An N atom (bonded to 2 C, and to Si of the surface) of intact adsorbed imidazole on F-terminated amorphous SiO2 (4.1 F nm⁻²) (coverage 0.69 × 10¹⁴ cm⁻²) was studied in r2SCAN on r2SCAN+rVV10 geometries (remark: one small patch, and a learned potential made the glass; the surface is metastable, as it has a lower form), where its ground-state QTAIM charge of N equals -1.50 e, its QTAIM charge of N in the presence of the core hole, including the hole's charge equals -1.28 e and its core-hole-induced increase in the adsorbate's Bader electron count (overestimates CT) equals 0.16.
CH3CH(CH2)NC(CH3)NCH(CH3)CH3/CoSi(100) with mixed Co/Si termination was studied in rev-vdW-DF2, where its closest C(ads)–Si(surf) contact equals 1.93 angstrom, its closest N(ads)–Co(surf) contact equals 1.96 angstrom, its closest N(ads)–Si(surf) contact equals 1.83 angstrom, its maximum C–C bond distance in the adsorbate equals 1.53 angstrom and its longest C-N bond length in the adsorbate equals 1.49 angstrom.